{"formula": "Pd4Ni2Si3", "sg": "Amm2", "xc": "DFT-PBEsol", "density of states within about 0.2 eV of the Fermi energy [states/eV per atom]": 0.228, "GH [GPa]": 64.70, "Hill Young's modulus EH [GPa]": 175.8}
{"formula": "Te", "sg": "Cmmm", "case": "(100) surface, 9.0 Å film", "xc": "DFT (LDA)", "remark": "doubtful", "density of states within about 0.2 eV of the Fermi energy [states/eV per atom]": 0.675}
{"formula": "ThGe2", "sg": "Cmcm", "case": "(001) surface, 7.9 Å film", "xc": "DFT-r2SCAN", "density of states within about 0.2 eV of the Fermi energy [states/eV per atom]": 0.402}
{"formula": "TaMoC₂", "sg": "P-6m2", "case": "(11-20) surface, thickness t = 5.9 Å", "xc": "DFT (LDA)", "density of states within about 0.2 eV of the Fermi energy [states/eV per atom]": 0.683}
{"formula": "W", "sg": "Im-3m", "case": "(110) surface, 4.5 Å film", "xc": "PW91", "density of states within about 0.2 eV of the Fermi energy [states/eV per atom]": 0.947}
{"formula": "Ru5Pt", "sg": "Pmmn", "case": "(010) surface, 19.3 Å film", "xc": "DFT-PBEsol", "density of states within about 0.2 eV of the Fermi energy [states/eV per atom]": 1.051}
{"formula": "InBi", "sg": "P4/nmm", "xc": "DFT-PBEsol", "remark": "doubtful", "density of states within about 0.2 eV of the Fermi energy [states/eV per atom]": 0.283}
{"formula": "VN (vanadium nitride)", "sg": "F-43m", "case": "(110) surface, thickness t = 13.8 Å", "xc": "DFT-PBEsol", "density of states within about 0.2 eV of the Fermi energy [states/eV per atom]": 0.798}
{"formula": "TiC (titanium carbide)", "case": "(001) film, approximately 11 Å thick, with V on the outermost Ti sites", "xc": "DFT-PBEsol", "density of states within about 0.2 eV of the Fermi energy [states/eV per atom]": 0.300}
{"formula": "Bi3Se4", "sg": "R-3m", "case": "sheet, 2 layers", "xc": "DFT (LDA)", "density of states within about 0.2 eV of the Fermi energy [states/eV per atom]": 0.368}
{"formula": "TiNbSi₄", "sg": "Amm2", "case": "(010) surface, thickness t = 3.5 Å", "xc": "DFT-PBE", "density of states within about 0.2 eV of the Fermi energy [states/eV per atom]": 0.934}
{"formula": "CaPd₂As₂", "case": "(100) film, about 9 Å thick, orientation given in the ordered crystal's axes, with silicon in place of the outermost arsenic", "xc": "DFT-r2SCAN", "remark": "doubtful", "density of states within about 0.2 eV of the Fermi energy [states/eV per atom]": 0.569}
{"formula": "rock salt hafnium nitride", "sg": "Fm-3m", "case": "(001) surface, thickness t = 6.8 Å", "xc": "PW91", "density of states within about 0.2 eV of the Fermi energy [states/eV per atom]": 0.341}
{"formula": "TaW₆", "sg": "C2/m", "xc": "DFT (LDA)", "density of states within about 0.2 eV of the Fermi energy [states/eV per atom]": 0.396}
{"formula": "Sc₂Ni₂Sn", "sg": "P4/mbm", "case": "(100) surface, thickness t = 10.7 Å", "xc": "DFT-PBE", "density of states within about 0.2 eV of the Fermi energy [states/eV per atom]": 0.590}
{"formula": "PdNiGeSi", "sg": "Pmn2₁", "xc": "DFT-PBE", "density of states within about 0.2 eV of the Fermi energy [states/eV per atom]": 0.279}
{"formula": "FeMo₂", "sg": "P-3m1", "xc": "PW91", "density of states within about 0.2 eV of the Fermi energy [states/eV per atom]": 0.681, "average Fermi velocity [10⁵ m/s]": 4.988, "spin polarization P close to the Fermi level [%]": 16.41, "highest spin moment of any atom [μB]": 2.462}
{"formula": "ordered W₀.₄Mo₀.₆", "sg": "Fmmm", "case": "(010) surface, thickness t = 8.9 Å", "xc": "DFT (LDA)", "remark": "doubtful", "density of states within about 0.2 eV of the Fermi energy [states/eV per atom]": 0.889}
{"formula": "PdSe₂ (palladium diselenide)", "sg": "Pa-3", "case": "(110) surface, thickness t = 4.4 Å", "xc": "DFT-PBE", "density of states within about 0.2 eV of the Fermi energy [states/eV per atom]": 0.622}
{"formula": "ZrTiVN₃", "sg": "P3m1", "case": "(11-20) surface, thickness t = 6.1 Å", "xc": "DFT-r2SCAN", "density of states within about 0.2 eV of the Fermi energy [states/eV per atom]": 0.450}
{"formula": "CrCTe", "sg": "Pmn2₁", "xc": "DFT-PBE", "density of states within about 0.2 eV of the Fermi energy [states/eV per atom]": 0.344, "spin polarization P close to the Fermi level [%]": 65.22, "highest spin moment of any atom [μB]": 2.337}
{"formula": "Au₂Cu", "sg": "P-3m1", "case": "(0001) surface, thickness t = 6.6 Å", "xc": "DFT (LDA)", "remark": "doubtful: the k-mesh, or the interpolation on it, may be too coarse", "density of states within about 0.2 eV of the Fermi energy [states/eV per atom]": 0.310}
{"formula": "WC-type molybdenum phosphide", "case": "(11-20) surface, thickness t = 8.1 Å", "xc": "r2SCAN+SOC", "density of states within about 0.2 eV of the Fermi energy [states/eV per atom]": 0.846}
{"formula": "AuCu₃Sn₄", "sg": "C2/m", "case": "(010) surface, thickness t = 4.2 Å", "xc": "DFT-r2SCAN", "remark": "doubtful", "density of states within about 0.2 eV of the Fermi energy [states/eV per atom]": 0.349}
{"formula": "AuPdSn₂", "sg": "P-3m1", "case": "(11-20) surface, thickness t = 4.2 Å", "xc": "DFT-PBE", "remark": "doubtful", "density of states within about 0.2 eV of the Fermi energy [states/eV per atom]": 0.387}
{"formula": "MnPdGe", "case": "(10-10) film, about 10 Å thick, with Pt for the outermost Pd", "xc": "RPBE", "density of states within about 0.2 eV of the Fermi energy [states/eV per atom]": 0.451, "spin polarization P close to the Fermi level [%]": -29.20, "highest spin moment of any atom [μB]": 3.622}
{"formula": "HfZrSe₃Te", "sg": "P2₁/m", "case": "sheet, N = 2 layers", "xc": "PBE+D3(BJ)", "remark": "doubtful", "density of states within about 0.2 eV of the Fermi energy [states/eV per atom]": 0.130}
{"formula": "fcc Ir", "sg": "Fm-3m", "case": "(001) surface, 3.8 Å film", "xc": "DFT-r2SCAN", "density of states within about 0.2 eV of the Fermi energy [states/eV per atom]": 1.779}
{"formula": "W₂Mo", "sg": "I4/mmm", "case": "(001) surface, thickness t = 9.4 Å", "xc": "BLYP", "density of states within about 0.2 eV of the Fermi energy [states/eV per atom]": 0.957}
{"formula": "InCu₃O₂", "sg": "R-3m", "xc": "DFT (LDA)", "density of states within about 0.2 eV of the Fermi energy [states/eV per atom]": 0.071}
{"formula": "Ta2Se", "sg": "P4/nmm", "case": "(100) surface, 8.4 Å film", "xc": "DFT-r2SCAN", "density of states within about 0.2 eV of the Fermi energy [states/eV per atom]": 0.920}
{"formula": "TiSi (titanium monosilicide)", "sg": "Cmmm", "case": "(010) surface, thickness t = 6.2 Å", "xc": "DFT-PBE", "density of states within about 0.2 eV of the Fermi energy [states/eV per atom]": 0.726}